formula	space group	theory	density of states within about 0.4 eV of the Fermi energy [states/eV per atom]	energy relative to the composition-weighted average of PdIn2 and PdPb2 in their I4/mcm forms [meV per atom]
Pb3InPd2	Fmm2, orthorhombic	r2SCAN	0.404	9.617